Computed values

At the HSE06 (partly with r2SCAN force constants) + T-matrix and Boltzmann transport level, Cd on Ga's site in beta-Ga2O3 (C2/m) (octahedral Ga site, charge -1, no free-carrier scattering, 1e20 defects/cm³, averaged over directions) (remark: the same calculation in r2SCAN missed its lab check on dopants that give free carriers; the defect's scattering is probably a little low) shows a κ_lat at room temperature with the defect modeled as a pure force-constant perturbation of 14.6 W m⁻¹ K⁻¹.
According to HISS + transition-state theory with r2SCAN prefactors, interstitial H in amorphous In-Ga oxide (In:Ga = 1:2) (180-atom sample no. 2) (remark: a learned potential made the glass; the activation energy is too high, to judge by measurements) has a log10 of the defect diffusion coefficient in cm²/s for charge state +1 at 100 °C of -17.1, a log10 of the defect diffusion coefficient in cm²/s for charge state +1 at 200 °C of -13.7, a log10 of the defect diffusion coefficient in cm²/s for charge state +1 at 300 °C of -11.6 and a log10 of the defect diffusion coefficient in cm²/s for charge state +1 at 400 °C of -10.1.
At the rev-vdW-DF2//r2SCAN+rVV10 level, the reaction HF(g) → F(surface) + 1/2 H2(g) on Cu(100) + 23.7 F/nm² (adsorbed on the bare surface) (surface area of 1.01 nm² per cell) (remark: r2SCAN+rVV10 missed its lab check; a rebuilt layer, which a real surface needn't reach) shows a mean ΔE_rxn from zero up to this coverage of 0.20 eV.
According to HISS, technetium at the silicon position in β-Si3N4 (P63/m) (net spin moment: 1 μB for charge -2, 0 μB for charge -3, metastable defect configuration for charge -3) (remark: one charge is never the lowest (negative U); a lower electronic state was found; such values missed their lab check) has a relaxation energy in charge state -2, from the equilibrium geometry of charge state -3 of 1.07 eV, a SHR in charge state -2, from the geometry of charge state -3 of 37, an effective phonon energy at charge -2, -2/-3 configuration coordinate of 24 meV, a relaxation energy in charge state -3, from the equilibrium geometry of charge state -2 of 1.00 eV, a SHR in charge state -3, from the geometry of charge state -2 of 29 and an effective phonon energy at charge -3, -2/-3 configuration coordinate of 29 meV.
According to HSE06 on r2SCAN geometries, an O atom (bonded to 2 Ga and 1 Zn; 2.81 Å from the defect) at an O vacancy holding one H (charge +1; as H on metal; the missing O was bonded to 2 Ga and 1 Zn; nearest metals Ga at 1.9 Å, Zn at 2.0 Å, Ga at 2.5 Å, Ga at 2.5 Å and Zn at 3.5 Å) in non-crystalline Ga-Zn oxide of metal composition Ga:Zn = 2:1 (remark: such values missed their lab check; a learned potential made the glass; includes a lasting rearrangement of the glass) has an electric quadrupole coupling constant C_Q of the O-17 nucleus of 5.25 MHz.
At the HSE level, an O vacancy near the interface of HfSiO4 on Si(001) (2.9 Å into the amorphous HfSiO4 from interface 2, the lower (001) face of Si against HfSiO4, at a site bonded to 3 Hf) (remark: one site in one model; shallow levels aren't counted; includes a wider rearrangement of the stack; a lower structure may be missing) shows a most stable defect charge state with the Fermi energy at the top of the silicon valence band of 2 e and a stable defect charge at the n-type limit of the Si gap (EF = E_CBM) of 0.00 e.
At the RPBE level, zinc cluster (n = 3) on a bare RuO2(110) substrate (lowest-lying isomer found, unreacted with the support) (remark: the same calculation in r2SCAN+rVV10 missed its lab check; a much lower form may have been missed; the slab's magnetism may be an artefact; the heaped form may be barely stable, or a saddle) shows an energy per atom to break the cluster up completely into isolated adatoms on the surface of 0.36 eV, a ΔE for detaching one adatom to infinite separation on the surface of 0.04 eV, an E/atom above the bulk metal of -0.12 eV and an Eb = (E_slab + n E_atom − E_cluster/slab)/n of 0.86 eV.
According to r²SCAN, Ge substituting for Ru at the Σ3 (111)[1-10] symmetric tilt grain boundary in CsCl-type RuAl (substituting for Ru 2.6 Å from the boundary plane, one solute atom per 0.62 nm²) (remark: not checked against measurements) has a segregation energy relative to a substitutional site in bulk RuAl (negative = favorable segregation) of 0.30 eV.
According to PBEsol ΔSCF on r2SCAN+rVV10 geometries, a Zr atom (in C4H13N2OZr; bonded to O and 2 N, and to 2 O of the surface) of the adsorbed product of the step O-Zr(NMe2)3* + H2O → O-Zr(NMe2)2(OH)* + HNMe2 (earlier: Zr(NMe2)4 binds at O-H and loses NMe2 as HNMe2) on hydroxylated monoclinic HfO2 (-111) facet with 2.3 terminal OH and 2.3 μ-OH groups per nm² (surface coverage 0.76 nm⁻²) (remark: not checked against measurements; the product may have lower forms; less sure for a transition metal in a compound) has a core-level Zr 3d5/2 binding-energy shift relative to Zr bonded to 4 N in gaseous Zr(NMe2)4 of 0.95 eV.
At the RPBE level, interfacial B in the Cu(111)/Ta-TaN(0001) coincidence interface (Ta-terminated TaN, WC structure type) (Γ = 1/0.66 atoms/nm², 4:3 interface supercell, twisted by 30°, TaN lattice strained -0.6% and -0.6%) (remark: the same calculation in r2SCAN missed its lab check; an idealized interface, with no sites tried inside the TaN; the conductor would break within itself first) shows a Rice-Wang change in cleavage work per impurity atom (negative when embrittling), impurity left on the Cu side of the cleaved interface of 1.20 eV.
According to LAK on r2SCAN geometries, an O atom (bonded to 2 Ga and 1 Zn; 4.00 Å from the defect) at an O vacancy (charge +2; the missing O was bonded to 2 In and 2 Zn; nearest metals Zn at 2.1 Å, In at 2.3 Å, In at 2.3 Å, Zn at 2.4 Å and Zn at 3.5 Å) in amorphous In-Ga-Zn oxide (In:Ga:Zn = 2:1:3) (remark: such values missed their lab check; a learned potential made the glass) has an electric quadrupole coupling constant C_Q of the O-17 nucleus of 4.61 MHz.
According to LAK on r2SCAN geometries, an In atom (bonded to 5 O; 3.47 Å from the defect) at interstitial H (charge -1; as a hydroxyl; nearest metals In at 2.4 Å, In at 2.5 Å, In at 2.7 Å, In at 2.9 Å and In at 2.9 Å) in non-crystalline In2O3 (remark: such values missed their lab check, which had only other elements; a learned potential made the glass; it may ionize in a larger cell; metals trap two of the electrons, and in HSE06 such forms are almost never as stable as charge +1; includes a lasting rearrangement of the glass) has a QCC C_Q for In-115 of 368 MHz.
According to harmonic transition-state theory on optB88-vdW//rev-vdW-DF2, the elementary step AlF3* + * → AlF2* + F* on Rh(100) (remark: the same calculation in rev-vdW-DF2 missed its lab check on barriers) has a 200 °C forward rate constant, log10(k/s⁻¹) of 3.1, a 300 °C forward rate constant, log10(k/s⁻¹) of 4.8, a 400 °C forward rate constant, log10(k/s⁻¹) of 6.0, a log10(k_rev/s⁻¹) at 300 °C, per site at unit coverages of 11.4 and a common logarithm of the reaction probability per molecule striking the surface from the gas at 300 °C of -0.1.
According to PBEsol on r2SCAN geometries, lithium at the silicon position in NbSi2 (P6222) (remark: not checked against measurements) has a heat of solution of lithium (references: bulk Li and bulk Si) of 1.42 eV.
According to RPBE + harmonic transition-state theory on rescaled rev-vdW-DF2 geometries and vibrations, upward diffusion of subsurface oxygen at the Si/Ti-terminated (210) facet of TiSi (axes b < c < a, 1.0 O atoms/nm², from its most stable site 2.15 to 4.3 Å deep to that up to 2.15 Å deep) (remark: not checked against measurements) has a log10 k (k in s⁻¹) at 200 °C of 9.5, a log10 k (k in s⁻¹) at 300 °C of 10.1 and a log10 k (k in s⁻¹) at 400 °C of 10.5.
According to HSE06 + one-dimensional multiphonon theory, substitutional gallium complexed with the iron interstitial in Si-I (spin state with total moment 4 μB for defect charge +1 and 3 μB for defect charge 0) (remark: the carrier changes its orbital on the way; from an extrapolated curve; other routes probably dominate; such values missed their lab check badly, and real capture can be far faster) has a σp (direct multiphonon, 300 K, q = 0) of 1.1e-17 cm², a σp (direct multiphonon, 150 K, q = 0) of 4.7e-18 cm², a σp (direct multiphonon, 450 K, q = 0) of 1.8e-17 cm², a nonradiative hole capture coefficient at room temperature, direct multiphonon emission, for a centre initially in charge state 0 of 1.7e-10 cm³/s and an activation energy of the hole capture cross section near 300 K for charge state 0 of 0.03 eV.
At the GGA-PBEsol level, Al3Nb (I4/mmm) (tI8 D0₂₂, stretched along [100] under uniaxial stress) (remark: not checked against measurements; in r2SCAN an instability sets in before the peak) shows an engineering strain corresponding to the ideal tensile strength of 14.5 %.
According to ωB97X-D3(BJ), the gas-phase ligand exchange RhH(CO)4 + SiH3N(CH3)2 → Rh(N(CH3)2)(CO)4 + SiH4 has a ΔS‡ for the singlet path at 298 K and a pressure of 1 bar, referenced to separated reactants of -189.3 J/(mol K) and a ZPE contribution to the activation enthalpy ΔH‡ relative to separated reactants, singlet path of 2.2 kJ/mol.
At the r2SCAN+rVV10 level, a Zr atom (bonded to 4 Cl, and to O of the surface) of intact adsorbed ZrCl4 on α-quartz SiO2(10-10) with 7.6 vicinal OH/nm² (surface coverage 0.76 nm⁻²) shows a length of the shortest zirconium–chlorine bond of 2.33 Å, a max. Zr-Cl bond distance of 2.41 Å, a Zr(adsorbate)-O(surface) bond distance of 2.33 Å and a height above the topmost non-hydrogen atom of the adsorbate-free surface of 2.3 Å.
At the ωB97M-V/SMD//B3LYP-D4 level, the third intermediate in the aqueous cleavage of the Si-O bond of SiF3-OSi(OH)3 (a cluster model of SiO2) by acid hydrolysis with H3O⁺ (2 further explicit waters, etchant at 1 mol/L, associative path; at this point: adduct) shows a Wiberg bond index of the Si–O bond to the leaving group of 0.44, a q_IAO(central Si) of 1.99 e and an IAO charge on the leaving O of -0.88 e.
According to ωB97M-V//r2SCAN+rVV10, the reaction Ga(C2H5)3* → Ga vacancy + Ga(C2H5)3(g) at a top Ga atom (originally bonded to 6 F) on sixfold-coordinated site on GaF3(01-12) (surface area of 2.01 nm² per cell) (remark: not checked against measurements; a state may be metastable) has a desorption energy of the volatile etch product of 2.91 eV.
At the r²SCAN level, interstitial Ga in amorphous ZrB2 (relaxation started from the biggest holes in the network, averaged over sites) (remark: a learned potential made the glass) shows a Bader charge of Ga at its equilibrium site of -0.14 e, a QTAIM atomic volume of Ga at the equilibrium position of 14.3 Å3, a m_Ga at the local minimum of 0 μ_B and a dNN of Ga at its relaxed site of 2.14 Å.
At the r²SCAN level, oxygen vacancy near the a-La2O3/a-SiO2 interface (0.3 Å deep in the a-SiO2 layer measured from interface 1, bonded to 2 La and 1 Si) (remark: one site in one model; shallow levels aren't counted) shows a stable charge state at the VBM of amorphous La2O3 of 2 e and a q at EF = E_CBM of amorphous La2O3 of 0.00 e.
According to a mean-field microkinetic model on RPBE//rev-vdW-DF2 (worse than guessing on published processes), thermal ALD of Ru on Ru(10-11) using Ru(DMPD)2 and O2 (doses: 10 Pa for 2 s then 100 Pa for 10 s, with 5 s purges, dmpd: 2,4-dimethylpentadienyl) (remark: this model missed its lab check; the model has no sink for the precursor's carbon, so any that stays limits growth; saturation is unsure, as dense layers rebuild the surface; etching; that may be false, as this functional puts deposition too far uphill; etching may be this functional's error) has a net growth per cycle of ruthenium at a deposition temperature of 400 °C of -0.65 atoms/nm².